First-principles data

crystal & space group & functional & formation energy [eV per atom] \\
\hline
YPdAgGe2 & I-4m2 & BEEF-vdW & -0.5 \\